DFT results

We ran DFT (LDA) on the Cr_V defect (8-fold site) in V5BGe3 [#193] (1 out of 20) (remark: doubtful: it includes the strain energy of another functional's geometry) and found that its substitution energy E_sub is 0.7 eV.
When the Co_Ru defect in Ca2RuNiGe2 [#115] (1 out of 4) is calculated with DFT-HSE06 (remark: doubtful: it includes the strain energy of another functional's geometry), the substitution energy E_sub is 0.2 eV.
When the Si_Al defect (site 6 of 6) in CoCu3Al6 [#156] (1 out of 18) is calculated with r²SCAN+rVV10, the substitution energy E_sub is 0.9 eV.
We ran rMS-RPBEl on the Ir_Ti defect in titanium disilicide [#153] (1 out of 9) (remark: doubtful: it includes the strain energy of another functional's geometry) and found that its substitution energy E_sub is 0.3 eV.
When the Cs_Rb defect (site 1 of 3) in ordered Rb1.5K0.5AuSb [#6] (1 out of 12) is calculated with r²SCAN+SOC (remark: doubtful: it includes the strain energy of another functional's geometry), the substitution energy E_sub is 0.0 eV.
When the Y_Ba defect (9-fold site) in Ba5Al5P [#187] (1 out of 15) is calculated with r²SCAN+SOC, the substitution energy E_sub is 0.5 eV.
When the Bi_Mo defect (site 1 of 3) in ordered W0.25Mo0.75S0.25Se1.75 [#156] (1 out of 12) is calculated with N12 (remark: doubtful: it includes the strain energy of another functional's geometry), the substitution energy E_sub is 5.8 eV.
When the Pb_Sb defect in ordered SrPd2P1.5Sb0.5 [#115] (1 out of 4) is calculated with r²SCAN+SOC, the substitution energy E_sub is 0.6 eV.
When vanadium at the Sn position in HfZr2SnSe8 [#164] (1 out of 4) is calculated with r²SCAN+D3(BJ), the substitution energy E_sub is -0.4 eV.
We ran MACE-MPA-0 (machine-learned potential) on Cd substituting for Fe in tetragonal Fe2B [I4/mcm] (1 in 16) and found that its substitution energy E_sub is 2.7 eV.
When the Pd_Pt defect in PtCuAl [#164] (1 out of 12) is calculated with DFT-r2SCAN, the substitution energy E_sub is 0.4 eV.
When the Hg_In defect in InGaAl4Sb6 [#6] (1 out of 4) is calculated with DFT-PBEsol (remark: doubtful), the substitution energy E_sub is 0.6 eV.
We ran MACE-MPA-0+D3(BJ) (machine-learned potential) on the Zn_Sb defect in Cs3SbTe3 [#160] (1 out of 4) and found that its substitution energy E_sub is 0.2 eV.
We ran BEEF-vdW on the Hf_Ta defect in Zr2TaRh [#123] (1 out of 8) (remark: doubtful: it includes the strain energy of another functional's geometry) and found that its substitution energy E_sub is -0.1 eV.
We ran DFT-HSE06 on the Al_Hg defect in KHgC2N2I [#63] (1 out of 6) (remark: doubtful: it includes the strain energy of another functional's geometry) and found that its substitution energy E_sub is 0.4 eV.
When the Se_Ge defect in magnesium germanium diarsenide [#122] (1 out of 8) is calculated with SevenNet-l3i5 (machine-learned potential), the substitution energy E_sub is 1.4 eV.
When In substituting for Pb (site 2 of 3) in Pb6CdTe7 [I4/mmm] (1 in 12) is calculated with DFT-HSE06 (remark: doubtful: it includes the strain energy of another functional's geometry), the substitution energy E_sub is 0.5 eV.
We ran r²SCAN+D3(BJ) on Zn substituting for Si in NbSiSe [P4/nmm] (1 in 8) and found that its substitution energy E_sub is 0.7 eV.
We ran DFT-PBEsol on the Br_O defect (next to 2 Si) in Bi2Si3O9 [#176] (1 out of 18) and found that its substitution energy E_sub is 6.1 eV.
We ran DFT-r2SCAN on the Cl_O defect (4-fold site) in CaSc2MoO6 [#146] (1 out of 24) (remark: doubtful: the cells may differ in a second way, such as a distortion that only some of them made, so their differences needn't come from the stated change) and found that its substitution energy E_sub is 2.7 eV.
We ran mBEEF on the La_Am defect in americium monoantimonide [#166] (1 out of 14) (remark: doubtful: it includes the strain energy of another functional's geometry) and found that its substitution energy E_sub is -0.9 eV.
We ran DFT-HSE06 on the Li_Cu defect in IrRhCuSi [#216] (1 out of 8) and found that its substitution energy E_sub is -1.5 eV.
We ran DFT-PBEsol on Na substituting for Li in LiPbBr3 [P21/m] (1 in 6) (remark: doubtful: it relaxed to a cell whose proportions differ from the given one's by over 8%) and found that its substitution energy E_sub is 0.1 eV.
We ran DFT-r2SCAN on Zn at the B position in tetragonal Mg3BN3 [P4/mmm, No. 123] (1 out of 8) and found that its substitution energy E_sub is 2.9 eV.